interstitial O atom in the vicinity of the a-Al2O3/a-InGaZn4O7 interface, distance to interface 2 = 2.3 Å, in a-Al2O3, CN(Al) = 3 at q = 0, CN(Al) = 3 at q = -2
functional: HSE06
remark: one site in one model; a metastable level; the defect moves or rebonds away from this site; not converged with the cell's size; this method missed its lab check
ε(-1/-2) − E_VBM, a-Al2O3: 1.38 eV
thermodynamic transition level (-1/-2), energy below the conduction band minimum of amorphous Al2O3: 4.05 eV

an O vacancy with added 2 H near the interface of amorphous Al2O3 on amorphous SiO2, 1.2 Å into the amorphous Al2O3 from interface 1
functional: TASK
remark: one site in one model; a metastable level in HSE06; the defect moves or rebonds away from this site; the same calculation in HSE06 missed its lab check
ε(+2/+1) − E_VBM, a-Al2O3: 3.08 eV

an O vacancy near the interface of amorphous Al2O3 on amorphous InGaZnO4, 1.6 Å into the amorphous InGaZnO4 from interface 2, at a site bonded to 2 In + 2 Zn
functional: HSE06
remark: one site in one model; one charge is only metastable; the glass itself may hold the carrier; includes a wider rearrangement of the stack; not converged with the cell's size; a lower structure may be missing; this method missed its lab check
ε(+2/0) − E_VBM, a-Al2O3: 2.65 eV
thermodynamic transition level (+2/0), energy below the conduction band minimum of amorphous Al2O3: 2.79 eV

vacant N site near the boundary between Al2O3 and GaN(0001), 0.9 Å into GaN from interface 2, N-polarity (000-1) face of GaN touching Al2O3, 1 bonds to Al and 3 to Ga
functional: HSE06
remark: one site in one model; one charge is only metastable; this method missed its lab check
ε(0/-1) − E_VBM, a-Al2O3: 5.31 eV
thermodynamic transition level (0/-1), energy below the conduction band minimum of amorphous Al2O3: 0.13 eV

near-interfacial V_O in an amorphous Al2O3/In3GaZn2O8 bilayer, both layers amorphous, 4-coordinated site (all Al) in amorphous Al2O3, 5.2 Å away from interface 1
functional: HSE06
remark: one site in one model; one charge is only metastable; a nearby site is lower; a lower state of another sort isn't counted; a lower structure may be missing; this method missed its lab check
ε(+2/0) − E_VBM, a-Al2O3: 3.61 eV
thermodynamic transition level (+2/0), energy below the conduction band minimum of amorphous Al2O3: 1.83 eV

near-interfacial V_O in an amorphous Al2O3/InGa3Zn2O8 bilayer, both layers amorphous, 4-coordinated site (all Al) in amorphous Al2O3, 4.2 Å away from interface 1
functional: HSE06
remark: one site in one model; one charge is only metastable; a lower structure may be missing; this method missed its lab check
ε(+2/0) − E_VBM, a-Al2O3: 3.50 eV
thermodynamic transition level (+2/0), energy below the conduction band minimum of amorphous Al2O3: 1.94 eV

O vacancy near the amorphous-Al2O3/bixbyite-In2O3(001) interface, 3-coordinated site (all Al) in amorphous Al2O3, 1.9 Å away from interface 2
functional: HSE06
remark: one site in one model; one charge is only metastable; a lower structure may be missing; this method missed its lab check
ε(+2/0) − E_VBM, a-Al2O3: 4.07 eV
thermodynamic transition level (+2/0), energy below the conduction band minimum of amorphous Al2O3: 1.37 eV

vacant N site near the boundary between Al2O3 and Al0.25Ga0.75N(0001), 6.1 Å into Al0.25Ga0.75N from interface 2, N-polarity (000-1) face of Al0.25Ga0.75N touching Al2O3, 1 bonds to Al and 3 to Ga
functional: HSE06
remark: one site in one model; a metastable level; this method missed its lab check
ε(+2/+1) − E_VBM, a-Al2O3: 1.59 eV
thermodynamic transition level (+2/+1), energy below the conduction band minimum of amorphous Al2O3: 3.85 eV

interstitial H near the interface of Al2O3 on 4H-SiC(0001), 4.8 Å into the 4H-SiC from interface 2, the C face, (000-1), of 4H-SiC against Al2O3, bonded to 1 C + 1 Si at charge +1, bonded to 3 Si at charge -1
functional: HSE06
remark: one site in one model; a metastable level; this method missed its lab check
ε(0/-1) − E_VBM, a-Al2O3: 3.74 eV
thermodynamic transition level (0/-1), energy below the conduction band minimum of amorphous Al2O3: 1.70 eV

an O vacancy near the interface of amorphous ZrO2 on amorphous Al2O3, 4.2 Å into the amorphous ZrO2 from interface 1, at a site bonded to 3 Zr
functional: HSE06
remark: one site in one model; the glass itself may hold the carrier; this method missed its lab check
ε(0/-1) − E_VBM, a-Al2O3: 4.75 eV
thermodynamic transition level (0/-1), energy below the conduction band minimum of amorphous Al2O3: 0.69 eV
ε(-1/-2) − E_VBM, a-ZrO2: 4.80 eV
thermodynamic transition level (-1/-2), energy below the conduction band minimum of amorphous ZrO2: 0.27 eV
ε(-1/-2) − E_VBM, a-Al2O3: 4.83 eV
thermodynamic transition level (-1/-2), energy below the conduction band minimum of amorphous Al2O3: 0.61 eV